Simulation summary

1. MgPdF6 in Fm-3m: SevenNet-l3i5 (machine-learned potential) formation enthalpy -2.11 eV atom⁻¹
2. tetragonal LaAuCdGe2 in I-4m2: PBEsol+SOC (remark: doubtful: it includes the strain energy of another functional's geometry) formation enthalpy -0.53 eV atom⁻¹
3. Ca3CdO4 in Pm-3m: DFT (PBEsol) formation enthalpy -2.56 eV atom⁻¹
4. K2MoBr6 in R-3: rVV10 formation enthalpy -1.39 eV atom⁻¹
5. HfMnGe in P-62m: vdW-DF-cx (remark: doubtful: it includes the strain energy of another functional's geometry) formation enthalpy -0.51 eV atom⁻¹
6. tetragonal YRu2SiP in I4mm: DFT (PBEsol) formation enthalpy -1.08 eV atom⁻¹
7. ZnCd3Te4 in P3m1: PET-OMAD-S+D3(BJ) (machine-learned potential) formation enthalpy -0.27 eV atom⁻¹
8. trigonal RbMgInBr6 in P312: optPBE-vdW formation enthalpy -1.56 eV atom⁻¹
9. InAsS in P21/m: AM05 (remark: doubtful: it includes the strain energy of another functional's geometry) formation enthalpy -0.28 eV atom⁻¹
10. tetragonal Cu4As in I4/m: r2SCAN+D3(BJ) formation enthalpy 0.05 eV atom⁻¹
11. orthorhombic W3TiC4 in Amm2: DFT (PBEsol) formation enthalpy -0.21 eV atom⁻¹
12. orthorhombic Ti4Ni3Cu in Pmmm: optB88-vdW (remark: doubtful: it includes the strain energy of another functional's geometry) formation enthalpy -0.29 eV atom⁻¹
13. orthorhombic Sc3InYN5 in Imm2: HSE06 hybrid DFT formation enthalpy -1.52 eV atom⁻¹
14. orthorhombic CoMn3B2 in Fmm2: r2SCAN+rVV10 formation enthalpy -0.29 eV atom⁻¹
15. tetragonal PtCo2Si2 in P4/mbm: WC (remark: doubtful: it includes the strain energy of another functional's geometry) formation enthalpy -0.54 eV atom⁻¹
16. cubic Lu3FeSb in Pm-3m: DFT-LDA formation enthalpy -0.25 eV atom⁻¹
17. KHCl2 in I4/mcm: PET-OMat-S+D3(BJ) (machine-learned potential) formation enthalpy -1.52 eV atom⁻¹
18. NaMnSe2 in I-4m2: RPA@PBEsol (remark: doubtful: it includes the strain energy of another functional's geometry) formation enthalpy -0.76 eV atom⁻¹
19. cubic Fr2TlInCl6 in Fm-3m: DFT (PBEsol) formation enthalpy -1.50 eV atom⁻¹
20. As2O2Se in I4/mmm: r2SCAN meta-GGA (remark: doubtful) formation enthalpy -0.41 eV atom⁻¹
21. cubic HfZr3O in Pm-3m: HSE06 hybrid DFT (remark: doubtful: it includes the strain energy of another functional's geometry) formation enthalpy -1.14 eV atom⁻¹
22. rhombohedral Al4BSb5 in R3m: PET-OMAD-S (machine-learned potential) formation enthalpy 0.09 eV atom⁻¹
23. monoclinic FeIr3 in P2/m: HSE06 hybrid DFT formation enthalpy -0.18 eV atom⁻¹
24. tetragonal Pb3ZrTi2O9 in P4mm: DFT (PBEsol) (remark: doubtful: it relaxed to a cell whose proportions differ from the given one's by over 8%) formation enthalpy -2.42 eV atom⁻¹